Simulation summary

Task: estimate the DD-RSH-CAM result for the point defect Si_P in monopotassium phosphate in #43 (site fraction 1/4) (remark: doubtful).
Answer: calculated largest eigenvalue gap in the neighborhood of the Fermi level 6.289 eV
When undoped KH2PO4 (I-42d) is measured, the band gap is 7.0 eV (298 K).

Task: estimate the HSE06+D3(BJ) result for the point defect N_O (1-fold site) in BaH5O3Br in #129 (site fraction 1/12).
Answer: calculated largest eigenvalue gap in the neighborhood of the Fermi level 3.313 eV, calculated occupied-unoccupied gap 2.704 eV, total magnetization of the cell 1 μ_B and maximum atom-resolved spin moment 0.616 μ_B

Task: estimate the r2SCANh result for the point defect I_S (site 4 of 4) in 8H-zinc(II) sulfide in #186 (with 3.12% iodine) (remark: doubtful).
Answer: calculated largest eigenvalue gap in the neighborhood of the Fermi level 2.071 eV, total magnetization of the cell 0.500 μ_B and maximum atom-resolved spin moment 0.041 μ_B
Experimentally, undoped ZnS (8H, P63mc) has a band gap of 3.83 eV.

Task: estimate the DFT (LDA) result for the point defect In_Sr in double perovskite strontium aluminum tantalate (with 12.5% indium).
Answer: calculated largest eigenvalue gap in the neighborhood of the Fermi level 2.180 eV and calculated occupied-unoccupied gap 0.000 eV

Q: What does DFT-HSE06 give for FrNa2P in #59?
A: The calculated largest eigenvalue gap in the neighborhood of the Fermi level is 0.657 eV and the calculated occupied-unoccupied gap is 0.657 eV.

Q: What does r2SCAN+rVV10 give for Cl substituting for Se (site 7 of 7) in Sn3PtSSe7 in P1 (1 in 14)?
A: The calculated largest eigenvalue gap in the neighborhood of the Fermi level is 0.521 eV and the calculated occupied-unoccupied gap is 0.000 eV.

Q: What does DFT-HSE06 give for a neutral Ge vacancy (next to 1 Ge and 3 Si) in SiGe in Amm2 (under +1.5% of biaxial strain in the (10-10) plane, 32-atom cell) (remark: doubtful: the cell, or its vacuum, may be too small for this result)?
A: The calculated largest eigenvalue gap in the neighborhood of the Fermi level is 0.962 eV and the calculated occupied-unoccupied gap is 0.962 eV.
When Si0.5Ge0.5 (alloy, amorphous) is measured, the optical gap is 1.43 eV (film, hydrogenated a-Si,Ge:H, about 50 at.% Ge, magnetron sputtered, Tauc plot).

Task: estimate the DFT-HSE06 result for the point defect Se_F in RbH2OF in #62 (site fraction 1/8).
Answer: calculated largest eigenvalue gap in the neighborhood of the Fermi level 2.987 eV, calculated occupied-unoccupied gap 1.798 eV, total magnetization of the cell 1 μ_B and maximum atom-resolved spin moment 0.469 μ_B

Q: What does DFT (LDA) give for the point defect Se_Br in CsO3Br in #160 (site fraction 1/9)?
A: The calculated largest eigenvalue gap in the neighborhood of the Fermi level is 3.360 eV and the calculated occupied-unoccupied gap is 0.579 eV.

Q: What does DFT-HSE06 give for the point defect Rb_Ba (11-fold site) in Ba2SiSe4 in #11 (with 6.25% rubidium)?
A: The calculated largest eigenvalue gap in the neighborhood of the Fermi level is 3.090 eV and the calculated occupied-unoccupied gap is 0.000 eV.

Q: What does DFT-HSE06 give for the point defect Ga_In in double perovskite Ca2OsInO6 (site fraction 1/4) (remark: not the ground state)?
A: The calculated largest eigenvalue gap in the neighborhood of the Fermi level is 2.035 eV, the calculated occupied-unoccupied gap is 2.035 eV, the total magnetization of the cell is 12 μ_B and the maximum atom-resolved spin moment is 1.674 μ_B.

Q: What does r2SCANh give for Mg substituting for Zn in Cd3ZnS3Te in Cm (1 in 4)?
A: The calculated largest eigenvalue gap in the neighborhood of the Fermi level is 1.363 eV and the calculated occupied-unoccupied gap is 1.363 eV.

Q: What does HSE06+D3(BJ) give for the neutral point defect V_S (next to 2 Hf and 1 Pt) in HfPt4S4Se6 in #12 (30 atoms per supercell)?
A: The calculated largest eigenvalue gap in the neighborhood of the Fermi level is 0.839 eV and the calculated occupied-unoccupied gap is 0.839 eV.

Q: What does rMS-RPBEl give for Pb substituting for Sb in Na2BiSbTe4 in P2/m (1 in 4)?
A: The calculated largest eigenvalue gap in the neighborhood of the Fermi level is 1.028 eV and the calculated occupied-unoccupied gap is 0.000 eV.

Task: estimate the DFT-HSE06 result for the point defect Au_Zn (site 1 of 2) in InZnBr3 in #1 (site fraction 1/6).
Answer: calculated largest eigenvalue gap in the neighborhood of the Fermi level 3.038 eV and calculated occupied-unoccupied gap 0.000 eV

Q: What does DFT-HSE06 give for the point defect As_S (next to 3 Cd and 1 Mg) in MgCdSSe in #156 (site fraction 1/8)?
A: The calculated largest eigenvalue gap in the neighborhood of the Fermi level is 1.525 eV, the calculated occupied-unoccupied gap is 0.000 eV and the maximum atom-resolved spin moment is 0.312 μ_B.